{"compound": "Y5Sc3As2P6", "space_group": "R-3m, rhombohedral", "method": "DFT-LDA", "remark": "doubtful: it includes the strain energy of another functional's geometry", "alloy formation enthalpy from the R-3m parent compounds Y5Sc3As8 and Y5Sc3P8 [meV per atom]": 2.814}